Computed values

Within r2SCAN+rVV10, the band of the O-H stretch of hydrogen-bonded OH bonded to Hf and Si (one mode per cell) at the reacting site before the step O-H* + O-Hf(OH)3* → (O)2Hf(OH)2* + H2O (earlier: HfCl4 binds at O-H and loses Cl as HCl, then H2O replaces the grafted group's Cl with OH, releasing HCl (three times)) on amorphous SiO2 with 4.1 OH per nm² (1.5 nm² cell) (remark: one small patch, and a learned potential made the glass) is found to have a mean length of the stretching bonds of 0.978 Å, a Cartesian force constant between the bond's two atoms (along the bond) of 41.8 eV/Å² and a hydrogen-bond length from H to O of 1.93 Å.